[PBE0@PBE] AlAs2Ga2P in Imm2, #44: calculated band gap = 2.43 eV
[revPBE] fcc HNi: calculated band gap = 0.00 eV
[GLLB-SC] TlSe-type InTe2Tl: calculated band gap = 1.22 eV [experiment: band gap = 0.86 eV (indirect)]
[B3LYP] Ge7Si5Sn2 in Imm2, #44, Imm2 order with 43% unlike pairs: calculated band gap = 1.34 eV